## Ti6YLa5Sb6O36 (space group C2)
HSE results
average volume per atom: 13.3 Å3/atom